First-principles data

At the r2SCAN+rVV10 level, a (1 0 0)-oriented Ca2LaRu2O7 surface (space group Cmc2_1, no. 36) shows a work function of 2.71 eV.
At the the study of a defect (r2SCAN, against HSE06's band edges) level, a phosphorus substitutional on sulfur (PS) in LiZn2AlS4 (space group Pmn2_1, no. 31) shows a ΔEf of the defect at midgap under optimal growth conditions for its formation of 1.11 eV.
According to r2SCAN+rVV10, Ca3GeSe2S2 (space group R-3m, no. 166) has a modulus of rigidity of 41 GPa and a Young modulus of 101 GPa.
According to r2SCAN, Mn2Co8Pt10B (space group R-3m) has a magnetic moment of 1.28 μ_B/atom.
According to r2SCAN+rVV10, Sr2Cu2MgTiS6 (space group P21/c) has a density ρ of 4.11 g cm⁻³, a decomposition energy ΔEd (compound minus competing phases) of 12 meV atom⁻¹ and an E_coh of 4.67 eV/atom.
At the r2SCAN level, LiHg2InS4 (space group I-4, no. 82) shows an incompressibility of 48 GPa.
At the r2SCAN level, TiVC2 (space group I4_1/amd, no. 141) shows a density ρ of 5.38 g cm⁻³, a decomposition energy ΔEd (compound minus competing phases) of 38 meV atom⁻¹, an E_coh of 6.90 eV/atom and a density of states at the Fermi level of 0.31 per eV per atom.
According to r2SCAN, Ni4In2RhRuO12 (space group R3, no. 146) has a computed band gap Eg of 0.13 eV.
According to r2SCAN, Pd2CuAl (space group I4/mmm, no. 139) has an incompressibility of 177 GPa.
At the r2SCAN level, the (110) surface of Y4GaTe3 (space group P4122) shows a r2SCAN E_ads(NH3, molecular) of -1.10 eV.
At the r2SCAN level, Lu3AuO6 (space group P-1, no. 2) shows an E_f of -2.95 eV/atom.
According to RPBE, a (1 1 1)-oriented Pd2In3Sn surface (space group Pn-3m, no. 224) (slab: large) (remark: relaxed again to a volume 8% larger than its try's) has an Ead of C using RPBE of 4.48 eV, a DFT-RPBE CH3 adsorption energy of 0.85 eV and an E_ads(C) − E_ads(CH3) (RPBE) of 3.63 eV.